1. yttrium scandium gallium nitride Y₃Sc₂GaN₆ in C2/m: DD-PBE0 calculated direct gap Eg,dir 1.212 eV